First-principles data

We ran PBEsol on Hf substituting for Ta (site 3 of 3) in ZrTa5Al2C4 (P-3m1, trigonal) (1 out of 20) and found that its electronic DOS in a window of about ±0.4 eV centered on the Fermi energy is 0.271 states/eV per atom.
When CsCl-type RhIn (Pm-3m, cubic) is calculated with PBEsol+SOC, the electronic DOS in a window of about ±0.4 eV centered on the Fermi energy is 0.512 states/eV per atom.
When Ti2Rh4NiPd (Cmmm, orthorhombic) is calculated with PBEsol, the electronic DOS in a window of about ±0.4 eV centered on the Fermi energy is 0.873 states/eV per atom and the ΔH_mix relative to TiRh2Ni (P4/mmm) and TiRh2Pd (P4/mmm) is 3.942 meV per atom.
When Ti2GaC (R3m) is calculated with mTASK, the electronic DOS in a window of about ±0.4 eV centered on the Fermi energy is 0.319 states/eV per atom.
We ran r2SCAN+SOC on La3AgAl3Ge2 (P31m) and found that its electronic DOS in a window of about ±0.4 eV centered on the Fermi energy is 0.429 states/eV per atom.
When TiIr2Ga (P4/mmm, tetragonal) is calculated with PBEsol, the electronic DOS in a window of about ±0.4 eV centered on the Fermi energy is 0.530 states/eV per atom.
We ran HSE06 on Ag5Cu3 (Pmm2) and found that its electronic DOS in a window of about ±0.4 eV centered on the Fermi energy is 0.229 states/eV per atom.
We ran PBEsol on a neutral Hf vacancy (site 1 of 3) in Hf3Nb3TiC7 (Cm) (42-atom cell) and found that its electronic DOS in a window of about ±0.4 eV centered on the Fermi energy is 0.297 states/eV per atom.
We ran AM05 on Rh2PtSn (P4/mmm, tetragonal) and found that its electronic DOS in a window of about ±0.4 eV centered on the Fermi energy is 0.872 states/eV per atom.
We ran r2SCAN on CdZnPb2As4 (I-4, tetragonal) and found that its electronic DOS in a window of about ±0.4 eV centered on the Fermi energy is 0.092 states/eV per atom.
We ran r2SCAN+SOC on Hg substituting for Ga in Ir7Ga (Fm-3m) (1 in 4) (remark: doubtful) and found that its electronic DOS in a window of about ±0.4 eV centered on the Fermi energy is 0.815 states/eV per atom.
We ran PBEsol on Ti3WGeSi7 (P2, monoclinic) and found that its electronic DOS in a window of about ±0.4 eV centered on the Fermi energy is 0.311 states/eV per atom.
When Ti substituting for Hf (13-fold site) in Hf4RhZn (P4/mmm, tetragonal) (1 out of 16) is calculated with r2SCAN, the electronic DOS in a window of about ±0.4 eV centered on the Fermi energy is 0.609 states/eV per atom.
We ran HSE12s on Sc2SbTe (P4/mmm) (remark: doubtful) and found that its electronic DOS in a window of about ±0.4 eV centered on the Fermi energy is 0.381 states/eV per atom.
When a neutral vacancy on the Ag sublattice (site 1 of 2) in Ag4GeSb3Te8 (R-3m, rhombohedral) (32-atom supercell) is calculated with r2SCAN+SOC, the electronic DOS in a window of about ±0.4 eV centered on the Fermi energy is 0.327 states/eV per atom.
When F substituting for C (6-fold site) in Nb2VCN2 (P3m1, trigonal) (1 out of 8) is calculated with GAM, the electronic DOS in a window of about ±0.4 eV centered on the Fermi energy is 0.431 states/eV per atom.